DFT results

A surface Zr atom (bonded to 6 O, and to N of the adsorbate; 1.1 Å below the adsorbate-free surface's top heavy atom) beside intact adsorbed aniline on bare (1̄11) surface of monoclinic ZrO₂ (θ = 0.75 nm⁻²) was studied in PBEsol ΔSCF on r²SCAN+rVV10 geometries (remark: its lab check passed, but had no case like this; less sure for a transition metal in a compound), where its core-level Zr 3d5/2 binding-energy shift (relative to the substrate's own line) equals 0.07 eV.